Simulation summary

monoclinic Cs2 Pb1 Se2 (C2/c)
functional: r2SCAN
density: 4.81 g/cm³
cohesive energy: 2.93 eV/atom

L12 Ni3Ge
functional: r2SCAN
formation energy: -0.2 eV/atom
lab value: formation enthalpy -117 kJ/mol

TbNi2CuSi6 (P4/nmm)
functional: r2SCAN
volume: 15 Å³/atom

monoclinic Ba2 Ca1 H1 Nb1 O6 (Cm)
functional: DD-r2SCANH with spin-orbit coupling
excess of the least direct gap over the band gap by DD-r2SCANH: 0.00 eV